crystal  space group  functional  mass per unit volume [g/cm³]  mean distance to the closest neighbouring atom [Å]  lattice parameter a [Å]  cell parameter along the b axis [Å]  cell length c [Å]  cell angle beta (conventional cell) [deg]
FeCoPd4Ni5  Cm  r²SCAN  10.14  2.496  13.19  3.674  5.843  105.3